DFT results

With optB88-vdW//r2SCAN+rVV10, we obtain for the reaction [C5H7O2]* + Mo(MeCp)(CO)2(NO) → [C5H7O2]Mo(MeCp)(CO)(NO)* + CO (Mo(MeCp)(CO)2(NO) = dicarbonyl(methylcyclopentadienyl)(nitrosyl)molybdenum) at a full inhibitor layer of acetylacetone (enol) (bound by Hacac + NH2* → C5H7O2* + NH3; 3.4 per nm²), less one molecule per cell, on a-Si3N4 surface bearing 4.3 NH2 groups and 4.3 NH groups per nm² (1.16 nm² cell) (remark: not checked against measurements; an unconfirmed saddle; its edge-sharing tetrahedra may be unusually reactive; one patch of a glass that a learned potential made; the slab has a lower form) a transition-state energy (relative to the separated reactants) of 0.68 eV and an activation barrier (from the adsorbed state) of 1.71 eV.

Calculations on the reaction O-H* + MoCp2H2 → O-MoH2(C5H5)* + CpH (MoCp2H2 = bis(cyclopentadienyl)dihydridomolybdenum) at a full inhibitor layer of aniline (bound by aniline + OH* → C6H6N* + H2O; 4.5 per nm²), less one molecule per cell, on amorphous Al2O3 surface bearing 7.2 OH groups per nm² (1.11 nm² cell) with HSE06-D3(BJ)//r2SCAN+rVV10 (remark: not checked against measurements; from a constrained structure, not a true saddle; one patch of a glass that a learned potential made; the slab has a lower form) yield a transition-state energy (relative to the separated reactants) of 5.63 eV, an activation barrier (from the adsorbed state) of 6.39 eV and a shift of the transition-state energy by the inhibitor (inhibited less uninhibited surface, each at its best site) of 4.98 eV.